formula & symmetry & theory & calculated band gap [eV] \\
\hline
Ca$_{2}$BiSbO$_{6}$ & R$\bar{3}$ & HSE06 hybrid DFT & 3.76 \\